First-principles data

With r²SCAN, we obtain for rhombohedral Ga3InSb3As (R3m) (under uniaxial strain of -3% in the [11-20] direction) a V/N of 28.3 Å^3/atom.